## a-Al2O3 with an OH site density of 7.2 sites/nm², isopropoxodimethylaluminium adsorbed on a full inhibitor layer of acetylacetone (enol) (bound by Hacac + OH* → C5H7O2* + H2O; 3.6 per nm²), 1.11 nm² surface unit cell
transition-state theory on optB88-vdW//r2SCAN+rVV10 results
remark: not checked against measurements; one patch of a glass that a learned potential made; the slab has a lower form; with estimated vibrations
Arrhenius activation energy of molecular desorption (250 °C): 1.69 eV
log10 of the rate constant of molecular desorption in s⁻¹ (150 °C): 1.3
log10 of the rate constant of molecular desorption in s⁻¹ (250 °C): 5.2
log10 of the rate constant of molecular desorption in s⁻¹ (350 °C): 7.8

## amorphous InGaZnO4, O atom (bonded to 2 In and 1 Zn; 3.83 Å from the defect) at interstitial H (charge -1; as a hydroxyl; nearest metals Zn at 2.6 Å, Zn at 2.7 Å, In at 2.7 Å, Ga at 3.1 Å and Ga at 3.3 Å)
r2SCAN results
remark: not checked against measurements; a learned potential made the glass; metals trap two of the electrons, and in HSE06 such forms are almost never as stable as charge +1; includes a lasting rearrangement of the glass; without the cell's charged background, about 0.2 eV higher per unit of positive charge; with the core hole its sign may differ
initial-state O 1s binding-energy shift (relative to its element's mean in the defect-free film): -0.41 eV
initial-state O 1s binding-energy shift (relative to the same atom without the defect): -0.16 eV

## gas-phase reaction WO2 → WO + O
ωB97M-V//PBE0-D3(BJ) results
remark: not checked against measurements; unsure, as CCSD(T) disagrees; spin-contaminated; spin-orbit coupling is treated only roughly; a ground state's spin is unsure
bond dissociation enthalpy at 298 K: 632.4 kJ/mol
Gibbs energy of reaction at 298 K and 1 bar: 596 kJ/mol
Gibbs energy of reaction at 500 K and 1 bar: 571 kJ/mol
Gibbs energy of reaction at 700 K and 1 bar: 545 kJ/mol

## tetragonal LaPt2Ge2, r2SCAN-relaxed structure
PBEsol results
product ρλ of resistivity and mean free path (constant mean free path, along a): 9.84 ×10⁻¹⁶ Ω m²
product ρλ of resistivity and mean free path (constant mean free path, along c): 44.7 ×10⁻¹⁶ Ω m²
product ρλ of resistivity and mean free path (constant mean free path, from the conductivity's mean over directions): 13.3 ×10⁻¹⁶ Ω m²

## SiC [P63mc, no. 186], phosphorus substituting for carbon at a (0001) quadruple Shockley-type stacking fault, (4,4) in Zhdanov notation,, polytype: 4H, Zhdanov order: toward the Si face, charge: +1, reference: same defect at the bulk cubic site on the polar fault's lower-energy side
PBEsol on rescaled r2SCAN geometries (VASP) results
remark: not checked against measurements; uncertain by about 0.01 eV from the potential step across the fault
site energy (0.9 Å from the fault's middle towards the cation face, in hexagonal stacking): 0.147 eV
site energy (1.6 Å from the fault's middle towards the anion face, in cubic stacking): 0.160 eV
site energy (4.1 Å from the fault's middle towards the anion face, in cubic stacking): 0.104 eV

## YAl3N4 [Cm, no. 8], Si interstitial, atomically ordered alloy
DD-RSH-CAM results
remark: this charge state isn't settled
distance from the Si atom to its nearest neighbour, N (charge -1): 1.75 Å
distance from the Si atom to its nearest neighbour, N (charge -2): 1.71 Å

## anation of [Ga(H2O)6]³⁺ by C2H2N3⁻ in aqueous medium to yield [Ga(C2H3N3)(OH)(H2O)4]²⁺ and H2O, ligand, in any protonation state: 1,2,4-triazole
r2SCAN-D4/SMD//B3LYP-D4 with 12 explicit outer waters results
remark: the same calculation in ωB97M-V/SMD missed its lab check; the method's mean absolute error on like measurements is 1.9 log units
log10 of the binding constant at 25 °C: 8.2

## a-SiO2 with an OH site density of 4.1 sites/nm², reaction O-H* + Ru(chd)(CO)3 → O-Ru(CO)3(chd·H)* (Ru(chd)(CO)3 = tricarbonyl(1,3-cyclohexadiene)ruthenium) at a full inhibitor layer of acetic acid (bound by AcOH + OH* → C2H3O2* + H2O; 3.4 per nm²), 1.45 nm² surface unit cell
r2SCAN+rVV10 results
remark: not checked against measurements; one patch of a glass that a learned potential made; the slab has a lower form
transition-state energy (relative to the separated reactants): 2.42 eV
activation barrier (from the adsorbed state): 3.16 eV
shift of the transition-state energy by the inhibitor (inhibited less uninhibited surface, each at its best site): 2.51 eV
reaction energy (from the separated reactants to the adsorbed products): 1.27 eV

## polar orthorhombic (Pca21) ZrO2 with Mg on 3.12% of the cation sites and compensating vacancies on 1.56% of the O sites, Zr31MgO63 SQS (one configuration), (001) film strained biaxially by -3%, collective polarization reversal, o-t-o path
PBEsol results
remark: the same calculation in r2SCAN+rVV10 missed its lab check; real films switch at far lower fields
intrinsic coercive field from the path's steepest slope (forward): 8.4 MV/cm
intrinsic coercive field from the path's steepest slope (backward): 8.4 MV/cm

## adsorbate-free Pt(111), etch step CHF3(g) → CHF2 (on 1 Pt) + F (on 1 Pt) (CHF3 breaking its C-F bond), surface unit cell of 1.07 nm²
RPBE//r2SCAN+rVV10 results
remark: not checked against measurements; its electronic state is in doubt
activation barrier (from the adsorbed state): 2.42 eV
transition-state energy (relative to the separated reactants): 2.61 eV
reverse barrier: 1.54 eV
overall barrier (largest rise from any state to a later one): 2.61 eV

## interstitial Zn in amorphous Al2SiO5, ground-state site in each structural model, averaged over models
r2SCAN results
remark: not checked against measurements; a learned potential made the glass
transition level above valence band (+2/0): 2.79 eV

## bare Ru(0001) versus amorphous Al2O3 with 7.2 OH per nm², initial uptake of bis(ethylcyclopentadienyl)ruthenium after the inhibitor bis(dimethylamino)dimethylsilane (100 Pa; a full layer wherever it stays), precursor at 10 Pa
transition-state theory on optB88-vdW//r2SCAN+rVV10 (no better than guessing on published processes) results
remark: r2SCAN+rVV10 missed its lab check on sticking probabilities; first steps on ideal surfaces, not a film's selectivity; one patch of a glass that a learned potential made; the slab has a lower form; this approach missed its lab check on selectivity; uptake on Ru(0001) is rough
log10 of the uptake rate on Ru(0001) over that on Al2O3 (150 °C): 30.4

## pre-reactive complex for gas-phase ligand exchange between NbF5 and SiH(CH3)3 to form NbHF4 and SiF(CH3)3, singlet spin state
PW6B95-D3(BJ)//ωB97X-D3(BJ) results
remark: not checked against measurements
enthalpy at 298 K relative to the separated reactants: -38.7 kJ/mol

## amorphous In-Ga-Zn-O (In:Ga:Zn = 2:1:1), Zn atom (bonded to 4 O at 1.93 to 2.02 Å), defect-free, melt-quenched sample 2
r2SCAN with semicore states results
remark: such values missed their lab check; a learned potential made the glass
quadrupole coupling C_Q of ⁶⁷Zn: -17.1 MHz

## bare molybdenum(110), reaction Mo(PhEt)2 → C16H19Mo* + H* (by C-H scission; Mo(PhEt)2 = bis(ethylbenzene)molybdenum) at a full inhibitor layer of pyridine (bound by pyridine → C5H4N* + ½ H2; 4.6 per nm²), less one molecule per cell,, 1.54 nm² surface unit cell, gas-phase pressure of 10 Pa
transition-state theory on rev-vdW-DF2//r2SCAN+rVV10 results
remark: not checked against measurements; a spectator ligand has slipped on or left its metal; a structure isn't fully relaxed; with estimated vibrations
log10 of the reaction probability per collision (250 °C): -15.8

## amorphous In-Ga-Zn-O (In:Ga:Zn = 1:1:2), O atom (bonded to 1 In, 1 Ga and 2 Zn at 1.92 to 2.20 Å), defect-free, melt-quenched sample 2
HSE06 on r2SCAN geometries results
remark: such values missed their lab check; a learned potential made the glass
quadrupole coupling C_Q of ¹⁷O: 2.30 MHz

## coincidence interface of B20 CoSi(001) with bcc Ta(110), 6:15 surface unit cells, twist angle 1°, in-plane strain in Ta of 2.7% and -3.2%
r2SCAN results
remark: this method missed its lab check; an idealized interface; the interface was relaxed in a higher electronic state; its electronic or magnetic state is unsure
work of adhesion: 3.81 J/m²

## transition state in the aqueous cleavage of the Si-O bond of SiH3-OSiH3 (a cluster model of hydrogen silsesquioxane) by H3PO4, 3 further explicit waters, etchant at 1 mol/L, direct path with no adduct; at this point: Si-O forms, Si-O breaks and 3 H transfers
ωB97M-V/SMD//B3LYP-D4 results
Si-O Wiberg bond order (bond to the leaving group): 0.50
intrinsic atomic orbital charge on the central Si: 0.98 e
intrinsic atomic orbital charge on the leaving O: -1.01 e
Si-O Wiberg bond order (forming bond): 0.35

## amorphous In-Ga oxide (In:Ga = 2:1), O atom (bonded to 2 In and 1 Ga; 2.63 Å from the defect) at interstitial H (charge -1; as H on metal; nearest metals Ga at 1.8 Å, In at 1.8 Å, In at 2.9 Å, Ga at 3.0 Å and Ga at 3.3 Å)
HSE06 on r2SCAN geometries results
remark: such values missed their lab check; a learned potential made the glass; usually not the lowest form at this charge; the sign means little, as η is near 1
quadrupole coupling C_Q of ¹⁷O: -4.16 MHz

## Si(100)-(2×1):H with one H on each dimer atom, etch step (*Si)2SiF2 → the surface without it + SiF2(g) (SiF2 leaving; once the site has reacted with 1 HF), surface unit cell of 1.18 nm²
r2SCAN+rVV10 results
remark: this method missed its lab check on desorption
reaction energy (to the separated products): 3.56 eV

## β-Si3N4 [P63/m], interstitial C, charge +4, atom: N with 1 C at 1.33 Å and 2 Si at 1.77 Å, 1.3 Å from the defect
r2SCAN ΔSCF results
remark: such values missed their lab check; less sure, as charge may have moved towards the hole
core-level N 1s binding-energy shift (relative to the same site in the perfect crystal): 4.17 eV
core-level N 1s binding-energy shift (relative to the mean over N's sites in the perfect crystal): 4.27 eV
final-state (screening) part of the N 1s shift (relative to the same site in the perfect crystal): -0.25 eV

## CH2NH2* → CH2* + NH2* on Ru(10-11)
rev-vdW-DF2 results
remark: not checked against measurements
reaction energy (each species adsorbed separately): -0.70 eV

## O vacancy with added H near the amorphous SiO2/amorphous InGaZnO4 interface (model 2), in the amorphous SiO2, 5.7 Å away from interface 1
HSE06 results
remark: one site in one model; shallow levels aren't counted; the passivant doesn't stay bonded at the defect; its depth differs with its charge
stable charge with the Fermi level at the VBM of amorphous InGaZnO4: 3 e
stable charge with the Fermi level at the CBM of amorphous InGaZnO4: 1 e

## reaction Ni(dmap)* + O* → Ni(CH3N(CH2)CH2CH(CH3)O)* + OH* on Ni(111), dmap: 1-dimethylamino-2-propoxide
harmonic transition-state theory on RPBE//rev-vdW-DF2 results
log10 of the forward rate constant in s⁻¹ (200 °C, per site at unit coverages): -2.5
log10 of the forward rate constant in s⁻¹ (300 °C, per site at unit coverages): 0.2
log10 of the forward rate constant in s⁻¹ (400 °C, per site at unit coverages): 2.2
log10 of the backward rate constant in s⁻¹ (300 °C, per site at unit coverages): 5.5

## gas-phase reaction WF6 + SiCl(OSiH3)3 → WClF5 + SiF(OSiH3)3, second reactant: a molecular model of a chloride; surface modeled: silica
ωB97X-D3(BJ) results
reaction entropy at 298 K and 1 bar: -3.9 J/(mol K)
zero-point contribution to the reaction enthalpy: 1.3 kJ/mol

## an isolated pair of neutral Sr and Sb atoms, lowest electronic state found, relative to the separate atoms
scalar-relativistic MP2 results
remark: not checked against measurements
interaction energy (2.6 Å apart): 0.002 eV

## hydrogen interstitial in a-Ga2O3, simulation cell of 180 atoms, sample ID 2, Fermi level at the conduction band bottom, energies vs. ½H2
HSE06 results
remark: a learned potential made the glass; the activation energy is too high, to judge by measurements
lowest formation energy plus long-range migration barrier (charge +1): 1.18 eV

## isolated neutral Re–Au diatomic system, lowest electronic state found, relative to the separated-atom limit
scalar-relativistic PBE0 results
remark: not checked against measurements
interaction energy (0.45 Å apart): 7776.5 eV
interaction energy (0.5 Å apart): 5434.3 eV
interaction energy (0.6 Å apart): 2773.8 eV
interaction energy (0.7 Å apart): 1531.2 eV
interaction energy (0.8 Å apart): 882.0 eV
interaction energy (0.9 Å apart): 523.5 eV

## one Rh atom on free-standing monolayer 1H-WS2 with a vacancy of one W and three of its S neighbours (cut from the upper face)
HSE06+rVV10 on r2SCAN+rVV10 geometries results
remark: the same calculation in r2SCAN+rVV10 missed its lab check
binding energy (at its deepest site, against the free atom, positive if bound): 6.33 eV
energy relative to the free atom (at the transition state for passing through): -5.57 eV
energy relative to an adatom on the pristine sheet (at its deepest site): -3.94 eV
energy relative to an adatom on the pristine sheet (at the transition state for passing through): -3.19 eV

## gaseous BaI2, name: barium diiodide
ωB97M-V//ωB97X-D3(BJ) results
change in the cation's energy on relaxing from the neutral's geometry (the cation is rearranged): -1.10 eV
change in the anion's energy on relaxing from the neutral's geometry: -0.16 eV

## isolated neutral Ga–Hf diatomic system, lowest electronic state found, relative to the separated-atom limit
scalar-relativistic MP2 results
remark: not checked against measurements; lacks spin-orbit coupling, which matters here
interaction energy (1.6 Å apart): 11.55 eV
interaction energy (1.8 Å apart): 4.543 eV
interaction energy (2 Å apart): 1.242 eV
interaction energy (2.2 Å apart): -0.612 eV
interaction energy (2.4 Å apart): -1.337 eV

## alpha-As2Se3, F interstitial
HSE06 results
remark: a lower state may be missing; a charge may not be stable; the guest may have taken a host atom's site; this method missed its lab check
highest stable charge: 3 e